First-principles data

r2SCAN gives LaCuAu3 (space group Cmcm) a Fermi-level density of states g(EF) in the presence of SOC of 0.39 per eV per atom.
r2SCAN gives Ir4RhFe (space group Pmmm) a Fermi-level density of states g(EF) in the presence of SOC of 0.94 per eV per atom and a cohesive energy including spin-orbit coupling of 5.96 eV/atom.
r2SCAN gives InCuPtPd (space group I-4m2) a Fermi-level density of states g(EF) in the presence of SOC of 0.24 per eV per atom.
r2SCAN gives Sn3Ni12Si (space group P4/mmm) a Fermi-level density of states g(EF) in the presence of SOC of 0.40 per eV per atom.
r2SCAN gives PtRu2Hf3 (space group P4/mmm) a Fermi-level density of states g(EF) in the presence of SOC of 0.58 per eV per atom and a cohesive energy including spin-orbit coupling of 6.79 eV/atom.
r2SCAN predicts that SnAu2Ca8 (space group C2/m) has a Fermi-level density of states g(EF) in the presence of SOC of 0.50 per eV per atom.
r2SCAN gives Pt3La2Ca2 (space group R-3m) a Fermi-level density of states g(EF) in the presence of SOC of 0.69 per eV per atom and a cohesive energy including spin-orbit coupling of 4.86 eV/atom.
r2SCAN gives Ta3Ni7 (space group P-1) a Fermi-level density of states g(EF) in the presence of SOC of 0.63 per eV per atom and a cohesive energy including spin-orbit coupling of 5.76 eV/atom.